## LaCu2Si (R-3m), on the lattice of LaNi2Si
rVV10 results
electronic DOS in a window of about ±0.2 eV centered on the Fermi energy: 0.583 states/eV per atom
Fermi-surface average of v_F: 4.780 10⁵ m/s